Simulation summary

breaking of the Ga-As bond in a cluster model of GaAs, GaCl2(H2O)-AsH2, on reaction with HF in the aqueous phase, 3 additional explicit waters, etchant concentration 1 mol/L, via initial coordination of the entering group to the metal by ωB97M-V/SMD//B3LYP-D4 (remark: this method missed its lab check; includes the metal's uptake of water; the metal may hold too few waters) → electronic energy of the reactant complex relative to the separated reactants -46.0 kJ/mol, electronic energy of the first transition state relative to the separated reactants (Ga-F forms and H transfer) -21.7 kJ/mol, electronic energy of the first intermediate relative to the separated reactants (with the bond whole and a new group other than water on the metal) -56.4 kJ/mol, electronic energy of the second transition state relative to the separated reactants (H transfer) -0.3 kJ/mol, electronic energy of the second intermediate relative to the separated reactants (with the bond whole and a new group other than water on the metal) -38.2 kJ/mol, electronic energy of the third transition state relative to the separated reactants (Ga-As breaks) -37.4 kJ/mol
Pbcn HfO2 (111) slab in vacuum (5 cation layers), indexed with a = 4.9 Å, b = 5.7 Å, c = 5.2 Å, coverage of 1 HF per 48 Å² on each surface by r²SCAN+rVV10 (remark: not checked against measurements) → mean bond length in cation layer 1 (counted from the surface, mean of both faces) 2.052 Å, mean bond length in cation layer 2 (counted from the surface, mean of both faces) 2.081 Å, mean bond length in cation layer 3 (counted from the surface, mean of both faces) 2.080 Å
HF on an initially clean (100) surface of Si0.5Ge0.5 with tilted (buckled) dimers in a p(2×2) arrangement, adsorbed as the whole molecule, 0.82 per square nanometre by r²SCAN+rVV10 (remark: one random arrangement of the alloy) → net Bader charge on the adsorbate -0.06 e, vacuum level shift on adsorption -0.03 eV
the gas-phase reaction IrI2 → IrI + I by PBE0-D3(BJ) (remark: not checked against measurements; spin-orbit coupling is treated only roughly) → bond dissociation enthalpy at 298 K 286.8 kJ/mol, reaction entropy at 298 K and 1 bar 131 J/(mol K)
quartz (silica) (space group No. 154), pair made of substitutional Zr on the Si site and Na in an interstitial position, charge +1, atom: O with 1 Si at 1.62 Å, 1 Zr at 1.98 Å and 1 Na at 2.37 Å, 2.0 Å from the defect by HSE06 ΔSCF on r²SCAN geometries (remark: such values missed their lab check) → core-level O 1s binding-energy shift (relative to the perfect crystal) 0.19 eV
added Sb atom in a-Si3N4, charge state -1, E_F at midgap, averaged over the lowest-energy site of each cell by PBEsol on r²SCAN geometries (remark: not checked against measurements; a learned potential made the glass; the guest binds to a flaw of the glass in some cells) → solution energy (against bulk Sb) 3.31 eV, solution energy (against a free Sb atom) 0.21 eV
surface reaction CH3CH* + O* ⟶ CH3C* + OH* on the Cu(111) slab by harmonic transition-state theory on RPBE//rev-vdW-DF2 → log10 of the forward rate constant in s⁻¹ (200 °C, per site at unit coverages) 4.6, log10 of the forward rate constant in s⁻¹ (300 °C, per site at unit coverages) 6.1, log10 of the forward rate constant in s⁻¹ (400 °C, per site at unit coverages) 7.2, log10 of the backward rate constant in s⁻¹ (300 °C, per site at unit coverages) 2.2
reaction of H2O2 with YCl2(H2O)–OY(OH)2(H2O) (model compound for Y2O3) in water that cleaves the Y–O linkage but not the reagent's O–O bond, 3 additional explicit waters, etchant concentration 1 mol/L, via initial coordination of the entering group to the metal by PBE0-D3(BJ)/SMD//B3LYP-D4 (remark: this method missed its lab check; the metal has fewer neighbors than in many solids, so may react far more easily than its film; the metal may hold too few waters; ωB97M-V's barriers on metals are below measured ones; forms with a further bridge, which can be much lower, were left out) → Gibbs energy barrier at 25 °C (largest rise from the reactants or any minimum reached first) 33.4 kJ/mol, log10 of the Eyring rate per bond in s⁻¹ (25 °C, 1 mol/L of etchant) 6.9